Computed values

Compound; Space group; Case; Functional; Remark; Result
reaction Cu(iPr-amd)* → Cu* + iPr-amd* on Al-terminated θ-CuAl2(001) precovered with 21.9 Cu per nm²; -; 1.83 nm² cell, iPr-amd: N,N'-diisopropylacetamidinate; rev-vdW-DF2; "the saddle has no imaginary mode on a rigid slab; the surface itself rearranges; counts from the reactant's rearranged layer; the layer is metastable"; "transition-state Cu–N bond length for the bond being broken 2.80 angstrom; net charge on the adsorbate at the saddle point (Bader partitioning) -0.43 e; zero-point energy correction to the forward activation energy -0.02 eV"
amorphous In-Ga-Zn-O (In:Ga:Zn = 1:3:2); -; "O atom (bonded to 2 Ga and 1 Zn; 2.69 Å from the defect) at an O vacancy holding one H (charge +1; as H on metal; the missing O was bonded to 1 In, 1 Ga and 1 Zn; nearest metals Zn at 1.8 Å, In at 2.2 Å, Ga at 2.7 Å, Zn at 3.3 Å and Zn at 3.7 Å)"; HSE06 on r2SCAN geometries; "such values missed their lab check; a learned potential made the glass"; ¹⁷O C_Q 6.07 MHz
(CH3)2NNH2 adsorbed on Cu(111); -; -; optB88-vdW//rev-vdW-DF2; the same calculation in rev-vdW-DF2 missed its lab check on binding energies; "adsorption free energy in the harmonic approximation at 200 °C and 10 Pa 0.38 eV; adsorption free energy in the harmonic approximation at 300 °C and 10 Pa 0.64 eV; adsorption free energy in the harmonic approximation at 400 °C and 10 Pa 0.90 eV"
baddeleyite-type hafnium oxide; -; iridium atom occupying a hafnium lattice site (IrHf), net magnetization 0 μB (q = -1), 1 μB (q = -2); HISS; "a lower electronic state was found; one charge is never the lowest (negative U); one vibration describes it poorly; such values missed their lab check"; "HR factor, q = -1, starting at the q = -2 geometry 120; accepting-mode phonon energy ħΩ for charge state -1, along the -1/-2 configuration coordinate 27 meV; accepting-mode phonon energy ħΩ for charge state -2, along the -1/-2 configuration coordinate 17 meV"
clean Si(111)-2×2 with adatoms; -; band of the Si-H stretch of SiH bonded to four Si (one mode per cell) at the reacting site after the step PH3(g) → PH2* + H* (at an adatom and the nearest rest atom (bare Si and bare Si)), computational cell 1.5 nm² in area; rev-vdW-DF2; "not checked against measurements; the product may have lower forms"; IR intensity per cell with the field normal to the surface 49 km/mol
α-cristobalite SiO2(101) with 4.9 single silanols per nm²; -; reaction O-H* + Mo(NtBu)2(NMe2)2 → O-Mo(NtBu)2(NMe2)* + HNMe2 (first ligand exchange), 1.63 nm² cell; HSE06-D3(BJ)//r2SCAN+rVV10; "r2SCAN+rVV10 missed its lab check on barriers; no saddle was found; the barrier from the intact adsorbed state is unknown"; overall energy barrier including desorption (largest rise from any state to a later one) 0.33 eV
cubic strontium titanate; #221; copper atom occupying a titanium lattice site (CuTi); r2SCAN with HSE06 band edges; "such peaks were too low in GaN; this method missed its lab check on levels"; emission peak energy for radiative hole capture in charge state -2 1.11 eV
zinc blende Ge0.5Si0.5; #216; tungsten interstitial (W_i), ordered structure, neutral charge state, defect concentration 1×10²⁰ cm⁻³; PBEsol (partly with r2SCAN force constants) + T-matrix and Boltzmann transport; "the same calculation in r2SCAN missed its lab check; from a small supercell, whose images affect the defect strongly; the real, disordered material conducts heat much less well; the force constants are rough"; "mean defect scattering rate of 0.5 THz phonons 0.090 ns⁻¹; mean defect scattering rate of 1 THz phonons 1.8 ns⁻¹; mean defect scattering rate of 1.5 THz phonons 13 ns⁻¹; mean defect scattering rate of 2 THz phonons 130 ns⁻¹; mean defect scattering rate of 3 THz phonons 120 ns⁻¹; mean defect scattering rate of 4 THz phonons 140 ns⁻¹"